Calculated properties

AlCuCo, (100)-oriented film, around 7 angstroms thick, outermost aluminum swapped out for tin / DFT (PBE) (remark: doubtful) / work function 4.34 eV
In₆PAs₅ [P3m1], neutral missing As atom (v_As) (site 4 of 5), 36-atom supercell, elemental reference states / r2SCAN+D3(BJ)-ATM (remark: doubtful: it includes the strain energy of another functional's geometry) / defect formation energy 3.00 eV
CoMoTa₂(110) surface [Fm-3m], 8.9-Å-thick slab / DFT (PBE) / mean distance to the nearest neighbour 2.634 Å / distance between the film's outermost nuclei 6.600 Å / shortest distance between two atoms 2.554 Å
GaInPAs(11-20) surface [P3m1], 6.1-Å-thick slab / DFT (PBE) (remark: doubtful: it includes the strain energy of another functional's geometry) / surface energy 0.52 J/m²